{"formula": "hexagonal Ti(101̄1) grown on monoclinic ZrMo₂O₈(001), coincidence cell 2", "xc": "r²SCAN+rVV10", "remark": "this method failed a lab check: work of separation", "work of separation [J/m²]": 4.76}
{"formula": "orthorhombic FeB(110) grown on orthorhombic BiInO₃(010)", "xc": "r²SCAN+rVV10", "remark": "this method failed a lab check: work of separation", "work of separation [J/m²]": 2.20}
{"formula": "tetragonal Mo₅Si₃(110) grown on tetragonal W₅Si₃(110)", "xc": "r²SCAN+rVV10", "work of separation [J/m²]": 5.61, "shortest distance across [Å]": 2.51, "contact potential [eV]": 0.187}
{"formula": "orthorhombic Y₃GaO₆(110) grown on cubic Sr₃BiN(110)", "xc": "r²SCAN+rVV10", "work of separation [J/m²]": 1.31, "shortest distance across [Å]": 2.56, "interface dipole [eV]": -0.515}